r2SCAN run on Na₃Nb₃O₆(BO₃)₂ (Cm) finished: volume = 11.9 Å^3/atom
HSE06 run on Ba₂BiI (R3̄m) finished: theoretical E_g^dir = 1.60 eV, mass density = 5.32 g cm⁻³
r²SCAN+rVV10 run on Tl2AgAsSe4 (I-42m) finished: formation energy = -0.25 eV per atom
r2SCAN run on WReB₄ (Pmm2) finished: modulus of rigidity = 246.8 GPa, Young's modulus E = 593 GPa
the learned potential PET-OMATPES, at its own relaxed structure and not DFT's run on CoBe₂ (Fd3̄m) finished: equilibrium volume predicted by a machine-learned interatomic potential = 9.10 Å^3/atom, MLIP formation energy (MLIP-relaxed structures) = -0.011 eV per atom, ML-potential decomposition energy (negative if stable, all structures relaxed with the same potential) = 236 meV/atom
r²SCAN linear response, Monte Carlo run on Ba₂CrOsO₆ (Fm3̄m), transition: Curie finished: Curie point from linear-response theory = 566 K
r2SCAN run on Zr5BeGe3 (P63/mcm) finished: mass density = 6.88 g cm⁻³, energy relative to competing phases = 44 meV/atom, cohesion energy = 5.64 eV per atom, density of states at the Fermi level = 0.60 per eV per atom
PBEsol run on CaNiN (P42/mmc) finished: magnetic moment per atom = 0.00 Bohr magnetons per atom